Computed values

rev-vdW-DF2 gives the band of the Ga-Cl stretch of Cl bonded to Ga (one mode per cell) at the reacting site after the step MoO2Cl2 → MoO2Cl* + Cl* on bare GaAs(110) surface (1.4 nm² cell) (remark: not checked against measurements; the product may have lower forms) an out-of-plane IR intensity per cell of 5.7 km/mol.
DFT (PBEsol) gives the band of the antisymmetric Si-O stretch of O bonded to two Si and Y (one mode per cell) at the reacting site before the step Y-O-H* + HfCl4 → Y-O-HfCl3* + HCl (earlier: YCp3 binds at O-H and loses Cp as CpH, then H2O replaces the grafted group's Cp with OH, releasing CpH (twice)) on low-cristobalite SiO2(101) (single-silanol coverage: 4.9 nm⁻²) (1.6 nm² cell) (remark: not checked against measurements; one OH had gained or lost an atom beforehand, which the equation doesn't show; rough, from few k-points) an IR intensity per cell summed over both in-plane directions of 630 km/mol.
DFT (PBEsol) predicts that the band of the rock of SiH3 bonded to O (2 modes per cell) at the reacting site before the step O-H* + O-SiH3* → (O)2SiH2* + H2 (earlier: SiH3(NiPr2) binds at O-H and loses NiPr2 as HNiPr2) on amorphous InGaZnO4 with 6.9 OH per nm² (1.2 nm² cell) (remark: not checked against measurements; one small patch, and a learned potential made the glass) has an out-of-plane IR intensity per cell of 29 km/mol.
rev-vdW-DF2 gives the band of the antisymmetric deformation of CH3 bonded to Ga and Mo (the higher in wavenumber of 2 such; one mode per cell) at the reacting site after the step GaMe3 → GaMe2* + Me* on clean Mo(110) (1.1 nm² cell) (remark: not checked against measurements; the product may have lower forms) an out-of-plane IR intensity per cell of 0.8 km/mol.
DFT (PBEsol) gives the band of the skeletal bend at N bonded to two C and two Cu (mixed with the rock of CH3 bonded to N; the higher in wavenumber of 2 such; one mode per cell) at the reacting site after the step SiMe3(NMe2) → SiMe3* + NMe2* on clean Cu(111) (0.9 nm² cell) (remark: not checked against measurements; the product may have lower forms) an out-of-plane IR intensity per cell of 0.1 km/mol.
r²SCAN+rVV10 predicts that the band of the rock of CH3 bonded to N (mixed with the rock of CH3 bonded to C; N-C stretch of CH2 bonded to C and N; the higher in wavenumber of 2 such; 6 modes per cell) at the reacting site after the step Hf(NEtMe)4 → Hf(NEtMe)3* + NEtMe* on bare p(2x2) Ge(100) slab with buckled Ge–Ge dimers (1.3 nm² cell) (remark: not checked against measurements; the product may have lower forms) has an out-of-plane IR intensity per cell of 38 km/mol.
DFT (PBEsol) predicts that the band of the rock of NH2 bonded to Si (the higher in wavenumber of 2 such; 2 modes per cell) at the reacting site after the step Ru(chd)(CO)3 → Ru(chd)(CO)2* + CO (chd = 1,3-cyclohexadiene) on β-Si3N4(0001) (NH2: 6.0 nm⁻², NH: 6.0 nm⁻²) (1.5 nm² cell) (remark: not checked against measurements; the product may have lower forms; less sure, as it couples to atoms that were held) has an out-of-plane IR intensity per cell of 2.7 km/mol.
DFT (PBEsol) gives the band of the antisymmetric deformation of CH3 bonded to C (mixed with the umbrella of CH3 bonded to C; the lower in wavenumber of 2 such; one mode per cell) at the reacting site before the step Et* + H* → C2H6 (earlier: C2H6 dissociates at a bond to H) on bare Rh(111) (1.0 nm² cell) (remark: not checked against measurements) an out-of-plane IR intensity per cell of 0.9 km/mol.